First-principles data

Crystal & Symmetry & Functional & Remark & Excess enthalpy over a mechanical mixture of Fm-3m TiFe2Sn and Fm-3m TiFe2C [meV/atom] \\
\hline
cubic Ti4Fe8SnC3 & Pm-3m & r2SCAN & doubtful: the cell and its end members may not have kept one structure & 140.9 \\
tetragonal Ti2Fe4SnC & P4/mmm & PET-OMat-S (machine-learned potential) & doubtful: the cell and its end members may not have kept one structure & 125.5 \\